Task: estimate the r2SCAN ΔSCF result for a Ga atom (with a share of the trapped electrons; neighbours O at 1.83, 1.87 and 1.97 Å; nearest metal Ga at 2.52 Å; 1.8 Å from the defect) at an O vacancy (charge 0; the missing O was bonded to 3 Ga; nearest metals Ga at 1.4 Å, Ga at 1.8 Å, Ga at 2.2 Å, Ga at 2.8 Å and Ga at 3.0 Å) in am-Ga2O3 (remark: not checked against measurements; a learned potential made the glass).
Answer: EB(Ga 2p) − ⟨EB(Ga 2p, defect-free film)⟩ -0.45 eV

Task: estimate the LAK ΔSCF on r2SCAN geometries result for a random atom in amorphous In-Ga-Zn oxide (In:Ga:Zn = 2:1:3) (defect-free) (remark: not checked against measurements; a learned potential made the glass).
Answer: avg. ΔBE(Ga 2p) (14 sites, vs. mean Ga BE of the defect-free film) 0.02 eV, Ga 2p BE shift vs. the defect-free film's Ga mean (lowest of 14 sites) -0.30 eV, Ga 2p core-level shift (CLS) from the mean Ga 2p BE of the defect-free film, maximum across 14 sites 0.34 eV, dispersion (1 s.d.) of gallium 2p core-level shifts among 14 sites 0.20 eV, mean shift in Ga 2p core-electron binding energy (ΔCEBE) across the 9 sites whose first coordination shell is 4 O, measured from the Ga average in the defect-free film 0.08 eV and mean shift in Ga 2p core-electron binding energy (ΔCEBE) across the 5 sites whose first coordination shell is 5 O, measured from the Ga average in the defect-free film -0.08 eV

Task: estimate the LAK ΔSCF on r2SCAN geometries result for a Ga atom (with a share of the trapped electrons; neighbours O at 1.85, 1.90 and 1.95 Å; nearest metal Ga at 2.39 Å; 1.49 Å from the defect) at an O vacancy (charge 0; the missing O was bonded to 3 Ga; nearest metals Ga at 1.5 Å, Ga at 1.6 Å, Ga at 2.8 Å, Ga at 3.1 Å and Ga at 3.7 Å) in amorphous GaZnO_x (Ga/Zn = 5/1) (remark: not checked against measurements; a learned potential made the glass).
Answer: EB(Ga 2p) − ⟨EB(Ga 2p, defect-free film)⟩ -0.25 eV

Task: estimate the r2SCAN ΔSCF on HSE06 geometries result for a Ga atom (bonded to 3 N at 1.94 to 1.97 Å; 1.9 Å from the defect's centre; 4.0 Å into the GaN from the interface at the N face (000-1) of GaN) at an N vacancy (charge +1; 3.3 Å into the GaN from the interface at the N face (000-1) of GaN) in a stack of polar-oriented GaN with Si3N4 overlayers (remark: atoms' shifts narrowly missed their lab check; one small model of the interface).
Answer: Ga 2p core-level shift relative to the same atom in the defect-free structure 0.32 eV

Task: estimate the PBEsol ΔSCF on r2SCAN geometries result for Ga on Ge's site next to Si on Ge's site in diamond-cubic Ge in Fd-3m (at the measured lattice, charge -1, atom: Ga with 1 Si at 2.38 Å and 3 Ge at 2.43 Å, part of the defect) (remark: such values missed their lab check, which had only other elements; one k-point can split like atoms by about 0.3 eV).
Answer: Ga 2p BE shift referenced to the gallium-on-germanium defect with charge -1 -0.02 eV

Task: estimate the r2SCAN ΔSCF result for a Ga atom (with a share of the trapped electrons; neighbours O at 1.85, 1.90 and 1.92 Å; nearest metal Zn at 2.57 Å; 1.43 Å from the defect) at an O vacancy (charge 0; the missing O was bonded to 1 Ga and 3 Zn; nearest metals Ga at 1.4 Å, Zn at 1.7 Å, Zn at 1.7 Å, Zn at 2.3 Å and Zn at 3.3 Å) in amorphous In-Ga-Zn oxide (In:Ga:Zn = 1:1:2) (remark: not checked against measurements; a learned potential made the glass).
Answer: EB(Ga 2p) − ⟨EB(Ga 2p, defect-free film)⟩ -0.37 eV

Q: What does HSE06 ΔSCF on r2SCAN geometries give for a Ga atom (with a share of the trapped electrons; neighbours O at 1.85, 1.92 and 2.05 Å; nearest metal Zn at 2.43 Å; 1.71 Å from the defect) at an O vacancy (charge 0; the missing O was bonded to 2 Ga and 1 Zn; nearest metals Ga at 1.7 Å, Zn at 1.7 Å, Ga at 2.4 Å, Ga at 3.2 Å and Ga at 3.5 Å) in amorphous GaZnO_x (Ga/Zn = 2/1) (remark: not checked against measurements; a learned potential made the glass)?
A: The EB(Ga 2p) − ⟨EB(Ga 2p, defect-free film)⟩ is -0.57 eV.

Q: What does PBEsol ΔSCF on HSE06 geometries give for a Ga atom (bonded to 3 N at 1.89 to 1.91 Å and 1 Cl at 2.40 Å; bonded to the added Cl; 1.2 Å into the GaN from the interface at the Ga face (0001) of GaN) at a Ga dangling bond (backed by three N) with added Cl (charge +2; at the interface at the Ga face (0001) of GaN) in a stack of Al2SiO5 layer on the (0001) surface of GaN (remark: atoms' shifts narrowly missed their lab check; one small model of the interface; includes a wider rearrangement of the stack; atoms move off their sites)?
A: The Ga 2p XPS peak shift towards higher binding energy from the mean peak position inside defect-free GaN is 1.18 eV, the Ga 2p core-level shift in the initial-state approximation, relative to the average for atoms inside the GaN in the absence of the defect is 1.16 eV and the final-state shift ΔE_fin(Ga 2p) relative to the defect-free GaN interior mean is 0.02 eV.

Task: estimate the HSE06 ΔSCF result for a Ga atom (bonded to 4 N at 1.91 to 1.94 Å; 1.9 Å from the defect's centre; 1.5 Å into the Al0.25Ga0.75N from the interface at the N face (000-1) of Al0.25Ga0.75N) at an N dangling bond (backed by three Ga) (charge 0; spin moment 1 μB; 1.0 Å into the Al0.25Ga0.75N from the interface at the N face (000-1) of Al0.25Ga0.75N) in a stack of polar-oriented Al0.25Ga0.75N with Si3N4 overlayers (remark: atoms' shifts narrowly missed their lab check; one small model of the interface; the mean of any spin-split line).
Answer: Ga 2p XPS peak shift towards higher binding energy from the mean peak position inside defect-free Al0.25Ga0.75N 0.29 eV

Q: What does r2SCAN ΔSCF give for Cl on O's site next to Ga on Zr's site in monoclinic ZrO2 in P21/c (charge 0, on the O site with 3 Zr at 2.05 to 2.16 Å, atom: Ga with 5 O at 1.89 to 2.10 Å and 1 Cl at 2.31 Å, part of the defect) (remark: such values missed their lab check, which had only other elements)?
A: The Ga 2p BE shift referenced to the gallium-on-zirconium defect with charge -1 is 0.24 eV, the initial-state term of ΔEB(Ga 2p) (reference: Ga on the Zr site, defect charge -1) is 0.31 eV and the Ga 2p XPS shift due to final-state effects (referenced to gallium substituting for zirconium in the -1 charge state) is -0.07 eV.

Q: What does HSE06 ΔSCF on r2SCAN geometries give for a Ga atom (neighbours O at 1.80, 1.88, 1.89 and 1.92 Å; nearest metal Ga at 3.04 Å) in amorphous mixed oxide of indium, gallium and zinc in the atomic proportions 1:2:1 (defect-free, melt-quenched sample 5) (remark: not checked against measurements; a learned potential made the glass)?
A: The EB(Ga 2p) − ⟨EB(Ga 2p, defect-free film)⟩ is 0.54 eV.

Q: What does r2SCAN ΔSCF give for a vacant P site in GaP (charge +3, atom: Ga with 3 P at 2.29 Å, 2.9 Å from the defect) (remark: such values missed their lab check, which had only other elements; one k-point can split like atoms by about 0.3 eV; less sure, as charge may have moved towards the hole)?
A: The Ga 2p core-level binding energy shift from the defect-free crystal is 1.40 eV and the screening contribution to the Ga 2p binding-energy shift with respect to the pristine crystal is -0.06 eV.

Q: What does HSE06 ΔSCF on r2SCAN geometries give for a Ga atom (neighbours O at 1.95, 1.95, 1.97 and 1.97 Å; H at 1.55 Å; nearest metal In at 2.82 Å; 1.55 Å from the defect) at interstitial H (charge -1; as H on metal; nearest metals Ga at 1.5 Å, In at 2.0 Å, In at 2.8 Å, Ga at 3.1 Å and In at 3.5 Å) in amorphous InGaO_x (In/Ga = 1/1) (remark: not checked against measurements; a learned potential made the glass; usually not the lowest form at this charge; without the cell's charged background, about 0.2 eV higher per unit of positive charge)?
A: The EB(Ga 2p) − ⟨EB(Ga 2p, defect-free film)⟩ is -0.29 eV.

Task: estimate the HSE06 ΔSCF on r2SCAN geometries result for a Ga atom (with a share of the trapped electrons; neighbours O at 1.90, 1.91 and 1.92 Å; H at 2.17 Å; nearest metal Ga at 2.38 Å; 1.44 Å from the defect) at an O vacancy holding one H (charge -1; as H on metal; the missing O was bonded to 1 In and 2 Ga; nearest metals Ga at 1.4 Å, Ga at 1.6 Å, In at 2.4 Å, Ga at 2.8 Å and Ga at 3.4 Å) in amorphous In-Ga oxide (In:Ga = 1:5) (remark: not checked against measurements; a learned potential made the glass; metals trap two of the electrons, and in HSE06 such forms are almost never as stable as charge +1; without the cell's charged background, about 0.2 eV higher per unit of positive charge).
Answer: EB(Ga 2p) − ⟨EB(Ga 2p, defect-free film)⟩ -0.62 eV

Task: estimate the r2SCAN ΔSCF result for a Ga atom (neighbours O at 1.84, 1.86, 1.88 and 1.91 Å; nearest metal In at 2.94 Å; 2.38 Å from the defect) at interstitial H (charge +1; as a hydroxyl; nearest metals Ga at 2.4 Å, Ga at 2.5 Å, In at 2.5 Å, Ga at 2.6 Å and In at 2.8 Å) in amorphous InGaO_x (In/Ga = 1/2) (remark: not checked against measurements; a learned potential made the glass; without the cell's charged background, about 0.2 eV higher per unit of positive charge).
Answer: EB(Ga 2p) − ⟨EB(Ga 2p, defect-free film)⟩ 0.57 eV

Task: estimate the HSE06 ΔSCF on r2SCAN geometries result for a Ga atom (with a share of the trapped electrons; neighbours O at 1.89, 1.93 and 1.98 Å; nearest metal Ga at 2.54 Å; 1.55 Å from the defect) at an O vacancy (charge 0; the missing O was bonded to 2 Ga and 1 Zn; nearest metals Ga at 1.5 Å, Ga at 1.7 Å, Zn at 2.5 Å, Ga at 3.5 Å and Ga at 3.8 Å) in amorphous GaZnO_x (Ga/Zn = 1/1) (remark: not checked against measurements; a learned potential made the glass).
Answer: EB(Ga 2p) − ⟨EB(Ga 2p, defect-free film)⟩ 0.03 eV